With DFT-HSE06, we obtain for AlIn2Mg3P3Se2S [No. 31] a calculated energy band gap of 2.43 eV.

Calculations on In2AsO4I [No. 2] with DFT-HSE06 yield a calculated energy band gap of 3.01 eV.

With DFT-HSE06, we obtain for InCu2BS4 [No. 82] a calculated energy band gap of 2.48 eV.

Calculations on Sb32O47Se [No. 1] with r2SCANh yield a calculated energy band gap of 2.93 eV.